First-principles data

Task: estimate the AM05 result for Sb substituting for In in delafossite CuInO2 in R-3m (1 in 7).
Answer: calculated widest gap in the density of states around EF 1.163 eV and calculated energy separation between the highest filled and lowest empty states 1.163 eV